First-principles data

CdMgS2 (space group I-42d) was studied in r2SCAN, where its mean Bader charge (Mg) equals 1.68 e, its mean Bader charge (Cd) equals 0.94 e and its mean Bader charge (S) equals -1.31 e. La2GeO2S3 (space group Pnma) was studied in r2SCAN, where its mean Bader charge (La) equals 2.09 e, its mean Bader charge (Ge) equals 1.42 e, its mean Bader charge (O) equals -1.34 e and its mean Bader charge (S) equals -0.97 e. Within r2SCAN, PtPdMo3N (space group P213) is found to have a mean Bader charge (Mo) of 1.01 e, a mean Bader charge (Pd) of -0.53 e, a mean Bader charge (Pt) of -1.00 e and a mean Bader charge (N) of -1.49 e. AuRuLa2C (space group P4/mmm) was studied in r2SCAN, where its mean Bader charge (La) equals 1.59 e, its mean Bader charge (Ru) equals -0.42 e, its mean Bader charge (Au) equals -1.30 e and its mean Bader charge (C) equals -1.45 e. Sn4O(PO4)2 (space group P21/c) was studied in r2SCAN, where its mean Bader charge (Sn) equals 1.46 e, its mean Bader charge (P) equals 3.87 e and its mean Bader charge (O) equals -1.51 e. NpLi2Cs2Se4 (space group C2/m) was studied in r2SCAN+rVV10, where its mean Bader charge (Cs) equals 0.78 e, its mean Bader charge (Li) equals 0.87 e, its mean Bader charge (Np) equals 1.92 e and its mean Bader charge (Se) equals -1.30 e. Cd2Ag3Cl8 (space group C2/m) was studied in r2SCAN+rVV10, where its mean Bader charge (Ag) equals 0.71 e, its mean Bader charge (Cd) equals 1.22 e and its mean Bader charge (Cl) equals -0.57 e. CoSi64 (space group R-3m) was studied in r2SCAN, where its mean Bader charge (Co) equals -0.10 e and its mean Bader charge (Si) equals 0.00 e. Within r2SCAN, Y2Rh5InGe2 (space group P4/mbm) is found to have a mean Bader charge (Y) of 1.75 e, a mean Bader charge (Rh) of -0.80 e, a mean Bader charge (In) of 0.42 e and a mean Bader charge (Ge) of 0.04 e. Within r2SCAN, CsCuC2 (space group P42/mmc) is found to have a mean Bader charge (Cs) of 0.83 e, a mean Bader charge (Cu) of 0.40 e and a mean Bader charge (C) of -0.61 e. Within r2SCAN+rVV10, CaIn2Bi5 (space group I4/mmm) is found to have a mean Bader charge (Ca) of 1.36 e, a mean Bader charge (In) of 0.16 e and a mean Bader charge (Bi) of -0.34 e. ZrSrTeO6 (space group P-31c) was studied in r2SCAN, where its mean Bader charge (Sr) equals 1.71 e, its mean Bader charge (Zr) equals 2.68 e, its mean Bader charge (Te) equals 3.44 e and its mean Bader charge (O) equals -1.30 e. Within r2SCAN+rVV10, CdCeCsS3 (space group Cmcm) is found to have a mean Bader charge (Cs) of 0.83 e, a mean Bader charge (Ce) of 1.87 e, a mean Bader charge (Cd) of 0.78 e and a mean Bader charge (S) of -1.16 e. ZrSrP2 (space group R-3m) was studied in r2SCAN, where its mean Bader charge (Sr) equals 1.40 e, its mean Bader charge (Zr) equals 1.93 e and its mean Bader charge (P) equals -1.66 e. Within r2SCAN, scandium digermanide (space group Cmcm) is found to have a mean Bader charge (Sc) of 1.51 e and a mean Bader charge (Ge) of -0.75 e. AlIr2ZrSr (space group I-4m2) was studied in r2SCAN, where its mean Bader charge (Sr) equals 1.36 e, its mean Bader charge (Zr) equals 1.53 e, its mean Bader charge (Ir) equals -2.29 e and its mean Bader charge (Al) equals 1.68 e. Er2PmCs3S6 (space group C2/m) was studied in r2SCAN+rVV10, where its mean Bader charge (Cs) equals 0.79 e, its mean Bader charge (Pm) equals 1.96 e, its mean Bader charge (Er) equals 1.98 e and its mean Bader charge (S) equals -1.38 e. Within r2SCAN+U+rVV10, Ta2VF12 (space group P-1) is found to have a mean Bader charge (Ta) of 3.28 e, a mean Bader charge (V) of 1.69 e and a mean Bader charge (F) of -0.69 e. AuYSrS3 (space group Cmcm) was studied in r2SCAN, where its mean Bader charge (Sr) equals 1.57 e, its mean Bader charge (Y) equals 2.02 e, its mean Bader charge (Au) equals -0.13 e and its mean Bader charge (S) equals -1.15 e. xenotime-type scandium arsenate was studied in r2SCAN, where its mean Bader charge (Sc) equals 2.20 e, its mean Bader charge (As) equals 2.85 e and its mean Bader charge (O) equals -1.26 e. Within r2SCAN, GaAuSr2N (space group P21/m) is found to have a mean Bader charge (Sr) of 1.42 e, a mean Bader charge (Au) of -1.42 e, a mean Bader charge (Ga) of 0.39 e and a mean Bader charge (N) of -1.80 e. ZnPtRh2O6 (space group Cmmm) was studied in r2SCAN, where its mean Bader charge (Zn) equals 1.36 e, its mean Bader charge (Pt) equals 1.21 e, its mean Bader charge (Rh) equals 1.56 e and its mean Bader charge (O) equals -0.95 e. Within r2SCAN, half-Heusler PdMnTe is found to have a mean Bader charge (Mn) of 1.00 e, a mean Bader charge (Pd) of -0.63 e and a mean Bader charge (Te) of -0.37 e. TaCoBa2O6 (space group Immm) was studied in r2SCAN+U, where its mean Bader charge (Ba) equals 1.59 e, its mean Bader charge (Co) equals 1.76 e, its mean Bader charge (Ta) equals 2.94 e and its mean Bader charge (O) equals -1.31 e.